First-principles data

- CoPd2H2 (R-3m): DFT (r2SCAN) energy of formation 0.05 eV per atom
- LaHfSbO5 (P2/m, #10): r²SCAN+rVV10 energy of formation -3.07 eV per atom
- Cu6In (P4/nmm): DFT (r2SCAN) energy of formation 0.02 eV per atom
- SrB2TeO6 (P-1, #2), spin polarization neglected: DFT (r2SCAN) energy of formation -2.31 eV per atom
- Bi2TaO5 (P21/c, #14): r²SCAN+rVV10 energy of formation -2.03 eV per atom
- ZnMnCrTe3 (Imm2, #44): r²SCAN+rVV10 energy of formation -0.38 eV per atom
- BaHf5Sn3 (Immm, #71), spin polarization neglected: DFT (r2SCAN) energy of formation -0.32 eV per atom
- Ti3CTe (C2/m, #12): r²SCAN+rVV10 energy of formation -0.67 eV per atom
- CuAl2SiTe6 (R-3m, #166): r²SCAN+rVV10 energy of formation -0.17 eV per atom
- SiAs2S5 (P21/c, #14): r²SCAN+rVV10 energy of formation -0.37 eV per atom
- V2GaSn (P4/mmm, #123): DFT (r2SCAN) energy of formation -0.09 eV per atom
- RhZn3Sb3 (Pm, #6), spin polarization neglected: r²SCAN+rVV10 energy of formation -0.15 eV per atom
- Co2RuSb4 (Pc): r²SCAN+rVV10 energy of formation -0.08 eV per atom
- FeRhO2(SO4) (P2/c, #13): r²SCAN+U+rVV10 energy of formation -1.26 eV per atom
- NiBe3O (P-4m2): DFT (r2SCAN) energy of formation -1.10 eV per atom
- Cr5C2Se (Cmmm, #65): DFT (r2SCAN) energy of formation -0.03 eV per atom